First-principles data

Within ωB97X-D3(BJ), the gas-phase abstraction RhH(CO)4 + Br → Rh(CO)4 + HBr is found to have a partial atomic charge (Hirshfeld) on Rh in product 1 of 0.12 e, a newly formed Br–H bond distance in product 2 of 1.42 Å, a MBO of the newly formed Br–H bond in product 2 of 0.99 and a Hirshfeld charge on Br in the second product of -0.10 e.